| crystal | symmetry | system | theory | result | experiment |
|---|---|---|---|---|---|
| sodium tungsten oxide (Na6WO6) | R-3, #148 | for T = 300 K | r2SCAN | κ_lat 3.5 W m-1 K-1; monoisotopic lattice thermal conductivity 3.5 W m-1 K-1; lattice thermal conductivity including grain-boundary scattering (100 nm grains) 2.8 W m-1 K-1; phononic thermal diffusivity 1.3 mm²/s; CV/V 2.64 MJ/(m³ K); heat-capacity-weighted anharmonic linewidth-to-frequency ratio in percent 2.8 | - |
| gamma′-V2O5 | - | for T = 300 K | r2SCAN | κL along a 1.2 W m-1 K-1; phonon thermal conductivity along b 3.5 W m-1 K-1; lattice thermal conductivity along the c axis 1.7 W m-1 K-1 | V2O5 (Pmmn): thermal conductivity = 4.4 W/(m K) (298 K) |